DFT results

The reaction OH(surface) + HF(g) → F(surface) + H2O(g) on rearranged form of amorphous SiO2 with OH, after replacing 1.4 OH per nm² by F (1.45 nm² cell) was studied in (RPA+rSE)@PBEsol//r2SCAN+rVV10 (remark: not checked against measurements; one patch of a glass that a learned potential made), where its mean ΔE_rxn from zero up to this coverage equals -0.39 eV.